First-principles data

## ZrNiGa (space group P6_3/mmc)
RPA@r2SCAN results
formation energy: -0.60 eV atom⁻¹

## CeIrAl4Ge2 (space group P4/mmm)
r2SCAN results
formation energy: -0.69 eV atom⁻¹

## TaV2Ni6Mg3 (space group Cmmm)
r2SCAN+rVV10 results
formation energy: -0.10 eV atom⁻¹

## Cd6S4SeTe (space group Cm)
r2SCAN results
formation energy: -0.75 eV atom⁻¹

## BaPdPt2O6 (space group Cmmm)
SCAN+rVV10 results
formation energy: -1.22 eV atom⁻¹

## L21 MnNi2Sb
PET-OMat-S (machine-learned potential) results
formation energy: -0.13 eV atom⁻¹

## InBPSb (space group Pmmm)
HSE06 results
remark: doubtful: it includes the strain energy of another functional's geometry
formation energy: 1.01 eV atom⁻¹

## OsGe (space group P2_13)
r2SCAN results
formation energy: 0.10 eV atom⁻¹

## Hg2SiS4 (space group I-42m)
SG4 results
formation energy: -0.36 eV atom⁻¹

## HgSnBi2 (space group Fm-3m)
WC results
remark: doubtful: it includes the strain energy of another functional's geometry
formation energy: 0.08 eV atom⁻¹

## Ag4Ga5Al (space group P4/mmm)
PBEsol results
formation energy: 0.00 eV atom⁻¹

## NiCu3Al4 (space group Cmmm)
MACE-MPA-0 (machine-learned potential) results
remark: doubtful: it relaxed to a cell whose proportions differ from the given one's by over 8%
formation energy: -0.30 eV atom⁻¹

## ordered Sn0.5Ge0.125Si0.375 (space group Cm)
SevenNet-0 (machine-learned potential) results
formation energy: 0.13 eV atom⁻¹

## Ti2CoRuSi2 (space group R3m)
RPA@r2SCAN results
formation energy: -0.26 eV atom⁻¹

## Cd4MnS4Se (space group I-4), magnetic ordering: ferromagnetic
PBEsol results
formation energy: -0.58 eV atom⁻¹

## Tl2MnF4 (space group I4/mmm)
rSCAN results
remark: doubtful: it includes the strain energy of another functional's geometry
formation energy: -2.37 eV atom⁻¹